DFT results

We ran PBEsol on Hf substituting for Nb in TaNbC2 (P-6m2) (1 in 8) (remark: doubtful) and found that its energy of substitution is -0.51 eV.
When Sb substituting for Se in defect chalcopyrite HgGa2Se4 (I-4) (1 in 20) is calculated with PBEsol, the energy of substitution is 1.76 eV.
When In-site Zn (site 2 of 3) in a sheet of GaIn5S6 (substituted fraction x = 1/15) is calculated with MACE-MPA-0+D3(BJ) (machine-learned potential), the energy of substitution is 0.36 eV.
When O-site S (3-fold site) in O2Zr (Pca21) (substituted fraction x = 1/16) is calculated with r2SCAN, the energy of substitution is 4.85 eV.